First-principles data

DFT-r2SCAN gives 4H-zinc monoselenide a calculated direct band gap of 1.89 eV. As measured, ZnSe (F-43m) has a band gap of 2.6 eV (0 K).

DFT-r2SCAN predicts that Ti<sub>5</sub>CoNi<sub>4</sub> intermetallic [P4/mmm] has a Ti 3d orbital occupancy per atom of 2.9, a band center ε_3d − E<sub>F</sub> of occupied Ti states of -2.27 eV, a Co 3d orbital occupancy per atom of 7.8, a band center ε_3d − E<sub>F</sub> of occupied Co states of -2.67 eV, a Ni 3d orbital occupancy per atom of 8.8 and a band center ε_3d − E<sub>F</sub> of occupied Ni states of -2.49 eV.

DFT-r2SCAN predicts that TcTeS [F-43m] has a spectral position of the reflectivity minimum of 540 nm and a dip reflectivity R<sub>dip</sub> of 39 %.

DFT-r2SCAN predicts that FePt<sub>8</sub> intermetallic [I4/mmm] has a calculated electronic band gap E<sub>g</sub> with SOC included of 0.00 eV.